Calculated properties

Crystal, Symmetry, System, Functional, Remark, Result
bixbyite In₂O₃, Ia3̄, "manganese-on-indium substitution (Mn_In), In(C2) site, +1 charge state, 3 unpaired electrons, without free-carrier scattering, defect density 1×10^20 cm^-3", HSE06 (partly with r2SCAN force constants) + T-matrix and Boltzmann transport, the same calculation in r2SCAN missed its lab check on dopants that give free carriers; the defect's scattering is probably a little low; leaves out scattering by the defect's spin or reorientation, lattice thermal conductivity (LTC) at T = 200 K 19.4 W m-1 K-1; lattice thermal conductivity (LTC) at T = 400 K 8.76 W m-1 K-1; lattice thermal conductivity (LTC) at T = 600 K 5.97 W m-1 K-1
"bare cubic TaN(100), distorted", -, "surface Ta atom (bonded to 4 N, and to P of the adsorbate; 0.7 Å below the adsorbate-free surface's top heavy atom; one of 2 alike) beside reacted PCl3 (split into P (on N and Ta) and 3 × Cl (on Ta)), coverage 0.65 per nm²", r2SCAN ΔSCF on r2SCAN+rVV10 geometries, "its lab check passed, but had no case like this; the thin slab distorts; the surface is metastable, as it has a lower form; the slab is probably too thin, so it may be 0.4 eV off; its calibration, in a metal, may not carry over; other products may be lower", "Ta 4f7/2 BE (vs. EF, one-point calibration to experiment) 23.48 eV"
clean gold (111) surface, -, "ordered monolayer of the alcohol C18H38O (R-OH → RO* + ½ H2, R = octadecyl), 3.92 × 10¹⁴ molecules/cm², 2 per cell", rev-vdW-DF2, this kind of calculation missed its lab check; such changes were mostly too negative; without the herringbone reconstruction, ΔWF upon coating -0.82 eV
"tetragonal HfO₂:Mg,Mo (P42/nmc, 6.25% Mg and 6.25% Mo relative to all cations)", -, "fully relaxed, single Hf₂₈Mg₂Mo₂O₆₄ SQS", r2SCAN+rVV10, "not checked against measurements; the tetragonal cell is distorted, and is tetragonal only on average", BH 212 GPa; GH 67 GPa
*SiHBr₃ → *SiBr₃ + *H on Mo₅Si₃(110) (Si-terminated), -, -, rev-vdW-DF2, this method missed its lab check; the saddle is mainly another motion than the bond's breaking, activation energy from the adsorbed reactant 0.07 eV; ETS − E(gas-phase reactant) -0.45 eV
α-Al2O3, R-3c, "Ca on Al's site next to a vacancy of O, charge +1", r²SCAN, such values missed their lab check, "oxygen 1s initial-state core-level shift (CLS) in binding energy with respect to the pristine crystal, for the one atom with the lower value among 2 inequivalent types 2.4 Å from the center of the defect -0.27 eV; initial-state O 1s core-level binding energy shift relative to the pristine crystal for an atom 2.4 Å from the defect center (higher value of 2 inequivalent site types at that distance) -0.04 eV; average initial-state O 1s core-level shift (CLS, binding-energy scale) from pristine bulk for 2 atoms in the shell 2.5 Å from the defect center, lower in value of the shell's 2 environments -0.45 eV; initial-state O 1s core-level binding energy shift relative to the pristine crystal for an atom 2.5 Å from the defect center (higher value of 2 inequivalent site types at that distance) 1.03 eV; initial-state O 1s core-level shift ΔEB with respect to the perfect crystal for the atom at 2.6 Å from the defect centre 0.81 eV; initial-state O 1s core-level shift ΔEB with respect to the perfect crystal for the atom at 2.7 Å from the defect centre 0.94 eV"
amorphous Ga-Zn oxide (Ga:Zn = 1:2), -, "H atom (neighbours Ga at 1.70 Å (which has 3 O), Zn at 1.74 Å (2 O); nearest O at 2.56 and 2.90 Å) at an O vacancy holding one H (charge 0; as H on metal; the missing O was bonded to 2 Ga and 1 Zn; nearest metals Zn at 1.6 Å, Ga at 1.9 Å, Ga at 2.1 Å, Zn at 3.1 Å and Zn at 3.5 Å)", HSE06 on r2SCAN geometries, not checked against measurements; a learned potential made the glass; this form is never the stable one in HSE06, ¹H isotropic hyperfine coupling constant 97 MHz; A_min(¹H) (hyperfine principal value of smallest magnitude) 92.0 MHz; ¹H A-tensor principal value (middle by absolute value) 95.0 MHz; ¹H hyperfine coupling tensor principal component (largest in magnitude) 106 MHz
ZrB₂, P6/mmm, iron at an interstitial site (Feᵢ), RPBE on r2SCAN geometries, not checked against measurements; may not be converged with the cell's size; it pushes an atom of B off its site, E_sol(Fe) vs. bulk Fe 6.92 eV
the aqueous cleavage of the Si-O bond of SiF3-OHf(OH)3 (a cluster model of a silicate of Hf) by HF, -, "3 further explicit waters, etchant at 1 mol/L, associative path", ωB97M-V/SMD//B3LYP-D4, "this method missed its lab check; includes the metal's uptake of water; the metal may hold too few waters; forms with a further bridge, which can be much lower, were left out", "Eel(INT3, adduct) − Eel(separated reactants) -143.9 kJ mol⁻¹; relative electronic energy of the H-transfer transition state TS4 (separated reactants as zero) -136.5 kJ mol⁻¹; electronic energy ΔE of the fourth reaction intermediate (adduct) referenced to infinitely separated reactants -137.8 kJ mol⁻¹; Eel(TS5, Si–O cleavage) − Eel(separated reactants) -114.0 kJ mol⁻¹; ΔE_elec of the product complex vs. separated reactants -133.2 kJ mol⁻¹"
aqueous Si-N bond cleavage of Si(NH₂)₂-NH in the Si(NH₂)₂NH(SiH₂NH) ring (silicon nitride cluster model) by HF with H₃O⁺, -, "with 3 extra water molecules treated explicitly, 1 mol L⁻¹ preassembled etchant, via an associative pathway", LC-ωPBE-D3(BJ)/SMD//B3LYP-D4, this method missed its lab check; the change with temperature is unreliable; ωB97M-V's Si-N barriers are far below those from measured etch rates, log10 of the Eyring rate constant per bond (s⁻¹) at 80 °C and 1 M preassociated etchant 10.1
"hydroxylated α-cristobalite SiO₂(101) (single silanols, 4.9 OH/nm²)", -, "band of the wag of CH2 bonded to two C (mixed with the twist of CH2 bonded to two C; 4 modes per cell) at the reacting site after the step O-H* + Ir(EtCp)(cod) → O-Ir(cod)* + EtCpH (cod = 1,5-cyclooctadiene), cell area 1.6 nm²", GGA-PBEsol, not checked against measurements; another conformer than in r2SCAN+rVV10; the product may have lower forms, surface-normal component of the infrared intensity per cell 0.3 km/mol
V_O near the SiO₂/Al₀.₂₅Ga₀.₇₅N interface on the polar faces of Al₀.₂₅Ga₀.₇₅N, -, "1.0 Å into the amorphous SiO2 from interface 1, the metal face, (0001), of Al0.25Ga0.75N against SiO2, total charge +2, reaction: H in the O vacancy + H on a nearby anion → the vacancy + H2", r2SCAN + transition-state theory with a kT/h prefactor, one path at one site in one model; the H2 is bound to the site; not checked against measurements, "lg(kf/s⁻¹), ZPE-corrected, at 125 °C 3.8; lg(kf/s⁻¹), ZPE-corrected, at 400 °C 7.7"
gaseous Cr(CO)4(SMe2), -, name: tetracarbonyl(dimethyl sulfide)chromium, binary-encounter-Bethe (BEB) theory on Hartree-Fock orbitals with an ωB97M-V threshold, not checked against measurements; its ionization threshold is unsure, total electron-impact ionization cross section Q_ion(50 eV) 20.8 Å²; total electron-impact ionization cross section Q_ion(70 eV) 22.9 Å²; total electron-impact ionization cross section Q_ion(100 eV) 23.2 Å²; total electron-impact ionization cross section Q_ion(200 eV) 19.5 Å²; total electron-impact ionization cross section Q_ion(500 eV) 12.0 Å²; total electron-impact ionization cross section Q_ion(1000 eV) 7.45 Å²
bare Si(001)-2×1, -, "reaction AlCl3(g) → AlCl2* + Cl* (dissociative adsorption; the two halves go to the two atoms of one dimer) at whichever two nearby dimer atoms give the lowest path (bare Si and bare Si), 2.36 nm² supercell", r2SCAN+rVV10, the saddle may be that of another motion, zero-point energy correction to the activation barrier from the adsorbed state 0.01 eV; ΔZPE‡ relative to the separated reactants 0.04 eV
lattice diffusion of Be in Rh, -, -, r²SCAN, this method missed its lab check, ΔE_sub of Be relative to the most stable Be state there 0.00 eV; excess energy of the Be_Rh–V_Rh defect complex over the most favorable Be state there 1.79 eV; energy of the Be interstitial/interstitialcy relative to the lowest-energy Be configuration there 1.32 eV
amorphous InZnO_x (In/Zn = 1/3), -, "Zn atom (bonded to 4 O; 2.73 Å from the defect) at an O vacancy holding one H (charge -1; as H on metal; the missing O was bonded to 2 In and 1 Zn; nearest metals Zn at 1.9 Å, In at 2.1 Å, In at 2.2 Å, Zn at 2.6 Å and Zn at 2.9 Å)", r²SCAN, "such values missed their lab check; a learned potential made the glass; it may ionize in a larger cell; metals trap two of the electrons, and in HSE06 such forms are almost never as stable as charge +1", electric quadrupole interaction constant C_Q(⁶⁷Zn) -23.7 MHz; quadrupole asymmetry parameter η 0.62